DFT results

Sn(NMe2)4 adsorbed on Ge(100)-(2×1), with one OH and one H on each dimer, and every OH on the same side of the row, coverage 0.78 per nm², reacted: SnC8H25N4O (with OH from the surface, on Ge) by HSE06-D3//r²SCAN+rVV10 (remark: not checked against measurements; other products may be lower) → energy change on reactive adsorption of the gas-phase molecule (negative if exothermic) -1.30 eV
acetylacetone (enol) adsorbed on bare amorphous HfO2, coverage 0.84 per nm², reacted: split into C5H7O2 (on Hf) and H (on O), 1 O-H bond opened by ωB97M-V//r²SCAN+rVV10 (remark: not checked against measurements; one small patch, and a learned potential made the glass; other products may be lower) → energy change on reactive adsorption of the gas-phase molecule (negative if exothermic) -2.95 eV
dicobalt hexacarbonyl tert-butylacetylene adsorbed on bare GaN(10-10), coverage 0.55 per nm², reacted: 1 of its Co on 1 Ga, 2 of its C on 1 N, 3 of its O on 1 Ga, rearranged, and in the adsorbate 1 C-C and 1 Co-C bonds formed by HSE06-D3//r²SCAN+rVV10 (remark: not checked against measurements; other products may be lower) → energy change on reactive adsorption of the gas-phase molecule (negative if exothermic) -5.21 eV